r2SCAN meta-GGA predicts that Cs2InBiBr6 (cesium indium bismuth bromide) [No. 225] has a hole effective mass m_h* harmonically averaged over directions of 0.079 m_e.